Calculated properties

Compound & Case & Theory & Remark & Result \\
\hline
amorphous TiO2 surface bearing 4.1 OH groups per nm² & tetrakis(dimethylamido)hafnium adsorbed on a full inhibitor layer of (dimethylamino)trimethylsilane (bound by SiMe3(NMe2) + H* → SiC3H9* + C2H7N; 3.4 per nm²), less one molecule per cell,, 1.46 nm² cell, gas at 10 Pa & transition-state theory on rev-vdW-DF2//r2SCAN+rVV10 & not checked against measurements; one patch of a glass that a learned potential made; with estimated vibrations & log10 of the equilibrium site occupancy (fraction of sites) by the intact molecule at 250 °C, neglecting reactions -8.3 \\
bare tungsten(110) & tetraisopropoxohafnium adsorbed on a full inhibitor layer of bis(dimethylamino)dimethylsilane (bound by SiMe2(NMe2)2 → SiC4H12N* + C2H6N*; 1.3 per nm²), less one molecule per cell,, 1.48 nm² cell, gas at 10 Pa & transition-state theory on r2SCAN+rVV10 & not checked against measurements; with estimated vibrations & log10 of the equilibrium site occupancy (fraction of sites) by the intact molecule at 250 °C, neglecting reactions 0.0 \\
bare ruthenium(0001) & bis(ethylcyclopentadienyl)ruthenium adsorbed on a full inhibitor layer of pyridine (bound by pyridine → pyridine*; 2.5 per nm²), less one molecule per cell,, 1.57 nm² cell, gas at 10 Pa & transition-state theory on r2SCAN+rVV10 & not checked against measurements; with estimated vibrations & log10 of the equilibrium site occupancy (fraction of sites) by the intact molecule at 250 °C, neglecting reactions -3.0 \\
SiO2 (amorphous, dried, strained exposed Si, 1.4 free OH/nm²) & MoO2Cl2 adsorbed on a full inhibitor layer of butanethiol (bound by BuSH → C4H9S* + H*; 0.7 per nm²), 1.45 nm² cell, gas at 10 Pa & transition-state theory on r2SCAN+rVV10 & not checked against measurements; one patch of a glass that a learned potential made; the slab has a lower form; with estimated vibrations & log10 of the equilibrium site occupancy (fraction of sites) by the intact molecule at 400 °C, neglecting reactions -7.9 \\
Cu2O(100) with 5.6 bridging OH/nm² (model of native copper oxide) & pentakis(dimethylamido)tantalum adsorbed, 1.43 nm² cell, gas at 10 Pa & transition-state theory on r2SCAN+rVV10 & not checked against measurements & log10 of the equilibrium site occupancy (fraction of sites) by the intact molecule at 250 °C, neglecting reactions -3.7 \\
bare Cu(111) & tetrakis(tert-butoxo)hafnium adsorbed on a full inhibitor layer of acetic acid (bound by AcOH → C2H3O2* + ½ H2; 6.7 per nm²), 1.48 nm² cell, gas at 10 Pa & transition-state theory on optB88-vdW//r2SCAN+rVV10 & not checked against measurements; with estimated vibrations & log10 of the equilibrium site occupancy (fraction of sites) by the intact molecule at 250 °C, neglecting reactions -8.9 \\
amorphous HfO2 surface bearing 6.7 OH groups per nm² & tetrakis(tert-butoxo)hafnium adsorbed on a full inhibitor layer of ethanol (bound by EtOH + OH* → C2H5O* + H2O; 5.9 per nm²), 1.19 nm² cell, gas at 10 Pa & transition-state theory on HSE06-D3(BJ)//r2SCAN+rVV10 & not checked against measurements; crowded by its periodic images; one patch of a glass that a learned potential made; with estimated vibrations & log10 of the equilibrium site occupancy (fraction of sites) by the intact molecule at 250 °C, neglecting reactions -7.3 \\
bare TiC(100) & MoO2Cl2 adsorbed, 1.21 nm² cell, gas at 10 Pa & transition-state theory on r2SCAN+rVV10 & not checked against measurements & log10 of the equilibrium site occupancy (fraction of sites) by the intact molecule at 250 °C, neglecting reactions 0.0 \\